* Au2Ag4In3Sn [Amm2, No. 38]: DFT (r2SCAN) formation energy -0.02 eV/atom
* (100) Ti4MnBi2 surface [I4/mcm, No. 140], film 10.4 angstroms in thickness: DFT (r2SCAN) (remark: doubtful: it includes the strain energy of another functional's geometry) surface energy 1.36 J/m2
* HfZrS4 [C2/m], sheet, 1 layer: r2SCAN+rVV10 ionization energy 6.76 eV
* In3GaAl4SbAs7 [Pm]: DFT (r2SCAN) mean electron effective mass 0.08 m_e
* (010) ytterbium dibromide surface [Pnnm, No. 58], film 6.8 angstroms in thickness: TASK (remark: 4f levels left out) electron affinity 0.62 eV
* (010) In2CrTeO8 surface [Cmmm, No. 65], film 3.4 angstroms in thickness: DFT-PBEsol work function 5.84 eV
* (010) double perovskite MgLa2ZrO6 surface, film 11.5 angstroms in thickness: r2SCAN+D3(BJ) ionization energy 5.78 eV
* CaPdZn11 [P-1]: DFT-PBEsol density of states within about 0.4 eV of the Fermi level 0.325 states/eV per atom
* (100) ordered Ge0.5Si0.5C surface [Ama2, No. 40], film 5.3 angstroms in thickness: hybrid DFT (HSE06) ionization energy 5.16 eV
* Nb2Mn3Ge [R-3m, No. 166]: PET-OMat-S (machine-learned potential) shear modulus (Hill average) 83.33 GPa, Young's modulus (Hill average) 211.7 GPa, elastic constant C11 250.9 GPa, elastic constant C12 92.62 GPa, elastic constant C13 98.09 GPa, elastic constant C33 312.1 GPa
* Ba2Cu2O3, (100)-oriented slab, slab thickness of about 13 Å, indexed in the ordered cell, Ba atoms nearest the surface replaced with Sr: HISS electron affinity 1.67 eV
* Yb2Ni12As7 [P-6]: hybrid DFT (HSE06) density of states within about 0.4 eV of the Fermi level 0.409 states/eV per atom
* ordered InSe0.5S0.5 [P6_3mc, No. 186], aluminum incorporated on the indium sublattice (site 1 of 4), 1 in every 24 substituted: r2SCAN+D3(BJ) substitution energy -0.40 eV
* (001) Co2PtNi8 surface [C2/m, No. 12], film 16.1 angstroms in thickness: vdW-DF-C09 net magnetic moment 0.82 μB/atom
* WAl3 [Pmm2, No. 25], neutral antisite tungsten on the aluminum sublattice (site 2 of 3), W-rich limit, 32-atom supercell: DFT-PBEsol formation energy 0.46 eV
* (110) Ag2Cu3F8 surface [C2/m, No. 12], film 10.2 angstroms in thickness: r2SCAN+rVV10 largest spin moment on one atom 0.770 μB